First-principles data

At the HSE06 level, a Si atom (bonded to 3 O at 1.63 to 1.64 Å and 1 Si at 2.38 Å; 1.4 Å from the defect's centre; 2.4 Å into the amorphous SiO2 from the interface) at an O vacancy (charge 0; 2.2 Å into the amorphous SiO2 from the interface) in a stack of SiO2 on (111)-oriented Si (remark: one small model of the interface) shows a silicon partial atomic charge (IAO scheme, ground state) of 1.38 e.
At the r2SCAN level, WSi2 (space group I4/mmm) (C11b structure, in tension along [110], other stresses relaxed) (remark: past the first instability in r2SCAN) shows a W-Si bond length (most elongated bond of this type) under a tensile strain of 12.5% of 2.853 Å, a W-Si bond length (most elongated bond of this type) under a tensile strain of 15% of 2.903 Å, a W-Si bond length (most elongated bond of this type) under a tensile strain of 17.5% of 2.954 Å, a W-Si bond length (most elongated bond of this type) under a tensile strain of 20% of 3.006 Å, a W-Si bond length (most elongated bond of this type) under a tensile strain of 22.5% of 3.058 Å and a W-Si bond length (most elongated bond of this type) under a tensile strain of 25% of 3.110 Å.
According to r²SCAN+rVV10, polar orthorhombic (Pca21) Hf0.5Zr0.5O2 with Sc on 6.25% of the cation sites and compensating vacancies on 1.56% of the O sites (clamped to the polar phase's (111) plane at -2% biaxial strain, in its own lowest orientation, one quasi-random Hf15Zr15Sc2O63 cell) has an O effective coordination number of 3.4 and a mean bond length around O of 2.121 Å.
According to HSE06 (partly with r²SCAN force constants) + T-matrix and Boltzmann transport, Sb(Si) in 4H-SiC (space group P63mc, no. 186) (polytype 4H, site Si_h, q = +1, N_def = 1E20 cm^-3, carrier scattering excluded) (remark: the same calculation in r2SCAN missed its lab check on dopants that give free carriers; the defect's scattering is probably a little low; from a small supercell, whose images affect the defect strongly) has a mean phonon scattering rate at 2 THz due solely to defect-induced IFC changes of 0.012 ns⁻¹, a mean phonon scattering rate at 3 THz due solely to defect-induced IFC changes of 0.080 ns⁻¹, a mean phonon scattering rate at 4 THz due solely to defect-induced IFC changes of 0.34 ns⁻¹, a mean phonon scattering rate at 6 THz due solely to defect-induced IFC changes of 3.2 ns⁻¹, a mean phonon scattering rate at 8 THz due solely to defect-induced IFC changes of 28 ns⁻¹ and a mean phonon scattering rate at 12 THz due solely to defect-induced IFC changes of 18 ns⁻¹.
According to HSE06, free-standing h-BN monolayer with an In adatom (remark: the electrons may not be bound; a charge is only barely stable; such values missed their lab check) has a (-/0) acceptor level above the valence band of 5.60 eV and a charge-state transition energy E(0/-1) on the absolute vacuum scale of -0.97 eV.
According to r2SCAN, an O atom (bonded to 3 Zn; 3.00 Å from the defect) at an O vacancy holding one H (charge -1; as H on metal; the missing O was bonded to 1 In and 2 Zn; nearest metals In at 1.7 Å, Zn at 1.8 Å, Zn at 1.9 Å, Zn at 2.5 Å and Zn at 3.2 Å) in InGaZnO4 (amorphous, low density, 5.24 g/cm³) (remark: not checked against measurements; a learned potential made the glass; metals trap two of the electrons, and in HSE06 such forms are almost never as stable as charge +1; without the cell's charged background, about 0.2 eV higher per unit of positive charge; with the core hole its sign may differ) has an initial-state contribution to the O 1s binding energy shift from the average over O atoms in the defect-free film of -0.49 eV and an O 1s BE shift (initial state only, same atom, defective minus pristine) of 0.18 eV.
At the HSE06-D3//r²SCAN+rVV10 level, Al(NMe2)3 adsorbed on Si(100)-(2×1), with one H on each dimer atom (molecular adsorption, coverage 0.85 nm⁻²) (remark: not checked against measurements; counts from the monomer, though the vapour can be largely dimers; at best metastable, as a reacted form is lower in r2SCAN+rVV10) shows an adsorption energy, defined as E(adsorbate/surface) − E(surface) − E(free adsorbate) of -0.75 eV.
At the r²SCAN molecular dynamics level, a PKA on the Ge sublattice of ordered Si0.5Ge0.5 (space group F-43m, no. 216) ([1 0.08 0.09] recoil in a 144-atom cell at 0 K, 4-fold Si coordination, launched 55° from the vector to a bonded neighbour, initial line of flight passing 1.4 Å from the Si atom 4.4 Å ahead) shows a peak kinetic energy of the most energetic secondary recoil for a primary recoil of 18.8 eV of 2.6 eV and a peak kinetic energy of the most energetic secondary recoil for a primary recoil of 20.6 eV of 3.3 eV.
At the LAK on r²SCAN geometries level, an In atom (bonded to 6 O; 3.58 Å from the defect) at interstitial H (charge -1; as H on metal; nearest metals In at 1.8 Å, In at 2.1 Å, Ga at 2.9 Å, In at 3.0 Å and Ga at 3.4 Å) in amorphous phase of In-Ga-Zn-O with 2:3:1 cation stoichiometry (remark: such values missed their lab check, which had only other elements; a learned potential made the glass; usually not the lowest form at this charge) shows an indium-115 quadrupolar coupling C_Q of -281 MHz.
According to PBE0-D3(BJ)//ωB97X-D3(BJ), the gas-phase dissociation MoCpH → MoH + Cp (remark: not checked against measurements; a ground state's spin is unsure) has an energy required to break the bond at T = 0 K of 2.94 eV.
At the transition-state theory with Eckart tunneling on PW6B95-D3(BJ)//ωB97X-D3(BJ) level, the gas-phase oxidative addition MoBr4 + NH3 → MoH(NH2)Br4 (remark: the same calculation in ωB97M-V missed its lab check on rates; needs a change of spin, so may be far slower; may be far slower at low pressure) shows a log10 of the singlet-channel high-pressure limiting rate coefficient in cm³ molecule⁻¹ s⁻¹ at 100 °C of -36.3, a log10 of the singlet-channel high-pressure limiting rate coefficient in cm³ molecule⁻¹ s⁻¹ at 200 °C of -31.4, a log10 of the singlet-channel high-pressure limiting rate coefficient in cm³ molecule⁻¹ s⁻¹ at 300 °C of -28.2 and a log10 of the singlet-channel high-pressure limiting rate coefficient in cm³ molecule⁻¹ s⁻¹ at 400 °C of -25.9.
According to r2SCAN, an In atom (bonded to 6 O at 2.08 to 2.33 Å) in amorphous In-Ga oxide (In:Ga = 2:1) (defect-free, quenched sample 1) (remark: such values missed their lab check, which had only other elements; a learned potential made the glass) has an indium-115 quadrupolar coupling C_Q of 92 MHz and an asymmetry η_Q of the quadrupole coupling tensor of 0.22.
At the ωB97M-V//ωB97X-D3(BJ) level, F-atom loss on electron ionization of gaseous RhF(NH2) (products: Rh(NH2)⁺ + F + 2 e⁻) (remark: not checked against measurements; a ground state's spin is unsure) shows a thermochemical onset at 0 K of 11.70 eV.
According to r2SCAN, fcc Rh Σ5 (210)[001] symmetric tilt grain boundary with H segregant (interstitial, 3.1 solute atoms/nm²) has a minimum H-Rh distance of 1.85 Å, a Bader partial charge on the H solute of -0.09 e and a change in grain boundary normal expansion with respect to the clean boundary of 0.04 Å.
At the r2SCAN level, the Ti_Al-H_i pair in Al2Cu (space group I4/mcm, no. 140) (θ phase structure, 96-site supercell, 3.87 Å apart, sharing 1 host neighbour, H beside 2 Al) shows a relaxation volume difference ΔΩ_rel (pair minus sum of isolated defects) of -0.2 Å^3, a largest displacement among the host lattice atoms of 0.31 Å, a Bader charge on Ti of 1.12 e, a minimum Ti-Cu distance of 2.66 Å, an offset Δr(Ti) from the lattice site of 0.16 Å and a Bader charge on H of -0.90 e.
According to transition-state theory on rev-vdW-DF2//r²SCAN+rVV10, the reaction HfCp(NMe2)3 → C11H22HfN3* + H* (by C-H scission; HfCp(NMe2)3 = (cyclopentadienyl)tris(dimethylamido)hafnium) at a full inhibitor layer of 2,2,6,6-tetramethyl-3,5-heptanedione (enol) (bound by Hthd → C11H19O2* + ½ H2; 1.3 per nm²) on clean tungsten (110) surface (1.48 nm² supercell, gas pressure 10 Pa) (remark: not checked against measurements; with estimated vibrations) has an activation energy for reaction out of the adsorbed state from the Arrhenius equation at 250 °C of 0.88 eV, a log10(k/s⁻¹) from the adsorbed state at 250 °C of -0.2 and a lg of the reactive collision probability at the surface at 250 °C of -14.7.
At the HSE06 on r²SCAN geometries level, cubic In2O3 (Ia-3) doped with 1.9×10²¹ cm⁻³ Hf (6.25% of the In sites) (periodically repeated neutral dopants, site with 6 O neighbors and point symmetry 2, r2SCAN lattice constants of the pristine host, no SOC) (remark: not checked against measurements; another form is close in energy, and other methods may prefer it) shows a number of conduction electrons per impurity atom of 1.
According to LDA, wurtzite AlN with oxygen substituted on 6.25% of anion sites and a compensating cation-vacancy concentration of 2.08% of cation sites ((0001) thin film biaxially strained by -3%, Al47N45O3 simulation cell) (remark: the same calculation in r2SCAN+rVV10 missed its lab check) has an electronic dielectric constant in the basal plane of 4.29 and an ion-clamped dielectric constant parallel to c of 4.56.
According to ωB97M-V//ωB97X-D3(BJ), the gas-phase dissociation BHMeCl⁻ → BHMe⁻ + Cl (remark: not checked against measurements; the ion is at best metastable) has an E_diss at 0 K of 5.06 eV.
According to B2GP-PLYP-D3(BJ)//ωB97X-D3(BJ), the gas-phase ion-pair formation e⁻ + HNEt2 → NHEt⁺ (rearranged) + C2H5⁻ + e⁻ (parent molecule: diethylamine) (remark: not checked against measurements) has a thermochemical onset at 0 K of 9.00 eV.
At the transition-state theory on ωB97M-V//r²SCAN+rVV10 level, the reaction N-H* + Ru(EtCp)(dmpd) → N-Ru(EtCp)* + Hdmpd (Ru(EtCp)(dmpd) = (2,4-dimethylpentadienyl)(ethylcyclopentadienyl)ruthenium) at a full inhibitor layer of acetic acid (bound by AcOH + NH2* → C2H3O2* + NH3; 4.3 per nm²), less one molecule per cell, on a-Si3N4 with 4.3 NH2/nm² and 4.3 NH/nm² (1.16 nm² supercell, gas pressure 10 Pa) (remark: not checked against measurements; from a constrained structure, not a true saddle; its edge-sharing tetrahedra may be unusually reactive; one patch of a glass that a learned potential made; the slab has a lower form; with estimated vibrations) shows a log10 of the net rate per site in s⁻¹ at 150 °C, ignoring competing reactions of -25.1, a log10 of the net rate per site in s⁻¹ at 250 °C, ignoring competing reactions of -20.4 and a log10 of the net rate per site in s⁻¹ at 350 °C, ignoring competing reactions of -17.3.
According to r²SCAN+rVV10, Fe(i) in zinc blende InP has an iron Bader net charge at a total defect charge of +2 of 0.78 e and an iron Bader net charge at a total defect charge of +1 of 0.58 e.
According to r²SCAN+rVV10//rev-vdW-DF2, c-[C(CHC)CH(O)CCHCHCH]* + O* → c-[C(CHC)CCHCHCCH(O)]* + OH* on Ru(10-15) (remark: the same calculation in rev-vdW-DF2 missed its lab check) has a barrier height from the separately adsorbed reactants of 1.83 eV.
According to r²SCAN+rVV10, Sc-doped antipolar orthorhombic Pbca ZrO2 with 6.25% Sc on the cation sites and 1.56% charge-compensating O vacancies on the O sites (in-plane lattice fixed to the polar phase's (001) plane at -1% biaxial strain, most stable orientation of this phase, one Zr30Sc2O63 special quasirandom structure) (remark: not checked against measurements) has an energy relative to the polar o-phase (Pca2_1) film of -15.2 meV per formula unit.